crystal; system; theory; remark; work function [eV]
carbon; sheet; LAK; doubtful; 4.21
germanium; sheet; GGA-PBE; -; 4.74
ZrNbSe2Te2; sheet; DFT-LDA; doubtful; 4.79
Hf₃TiSe₄Te₄; sheet, on the lattice of Hf3ZrSe4Te4; GGA-PBE; doubtful; 4.88
zirconium tin selenide (ZrSnSe₄); sheet, +2.4% biaxial strain in its plane; PW91; -; 5.99
Pd₂SeTe; sheet, on the lattice of Ni2SeTe; GGA-PBEsol; doubtful; 5.09
CuFeCl4; sheet, -0.5% biaxial strain in its plane; GGA-PBEsol; -; 6.09
Cd2SeTe; sheet; rev-vdW-DF2; doubtful; 5.11
TaPbSe₂S₂; sheet; GGA-PBE; doubtful; 5.51
Nb₂SeTe₃; sheet, +1.6% uniaxial strain along a shortest lattice vector; DFT-LDA; -; 5.33
Hf2ZrTaSe8; sheet, -0.5% uniaxial strain in its plane, at right angles to a shortest lattice vector; GGA-PBEsol; -; 5.06
tantalum molybdenum sulfide (Ta₄MoS₁₀); sheet, +0.8% biaxial strain in its plane; DFT-LDA; -; 6.20
tungsten molybdenum oxide (WMoO₆); sheet, +2% biaxial strain in its plane; DFT-LDA; doubtful; 8.90
Ti3SnSe8; sheet, -1% biaxial strain in its plane; GGA-PBEsol; -; 5.26
hafnium vanadium sulfide (HfVS₄); sheet; HSE; doubtful: this k-mesh is coarse for a metal; 6.32
NbWTe₃S; sheet; GGA-PBE; -; 4.95
PbSnGeTe₄; sheet; GGA-PBEsol; doubtful; 5.13
Sn₄S₄Te₃Se; sheet, +1% biaxial strain in its plane; GGA-PBEsol; doubtful; 5.63
Sc₄SiOCl₄; sheet; r²SCAN; doubtful; 4.30
WTaS₂Se₂; sheet; GGA-PBE; -; 5.57
molybdenum rhenium sulfide (MoReS₄); sheet, +1.6% biaxial strain in its plane; r²SCAN; -; 4.59
hafnium titanium selenide (HfTi₂Se₆); sheet, -1.2% uniaxial strain in its plane, at right angles to a shortest lattice vector; GGA-PBEsol; -; 5.29
niobium(IV) telluride; sheet; GGA-PBEsol; -; 5.09
ZrSnSSe₃; sheet, +3.6% uniaxial strain along a shortest lattice vector; GGA-PBEsol; doubtful; 6.11
vanadium chromium bromide (VCrBr₆); sheet, on the lattice of VCrCl6; GGA-PBEsol; -; 5.28
HfZrSe₃Te; sheet; GGA-PBEsol; -; 5.05
titanium molybdenum telluride (TiMoTe₄); sheet, on the lattice of WMoTe4; GGA-PBE; -; 4.56
ZrSeTe; sheet; HSE03; doubtful: this k-mesh is coarse for a metal; 4.79
Nb₂Se₂STe; sheet, +1% uniaxial strain in its plane, at right angles to a shortest lattice vector; GGA-PBEsol; doubtful; 5.31
ReSTe; sheet; GGA-PBEsol; doubtful; 3.85
tantalum(IV) selenide; sheet; GGA-PBE; -; 4.64
CoSb₂Te₄; sheet, +1.5% biaxial strain in its plane; GGA-PBE; -; 4.20